Calculated properties

| formula | symmetry | theory | colour CIELAB (L*) | colour CIELAB (a*) | colour CIELAB (b*) | colour CIELAB (C*) |
|---|---|---|---|---|---|---|
| Zn2LaP2 | #164 | DFT (r2SCAN) | 65 | 0.00 | -7 | 7 |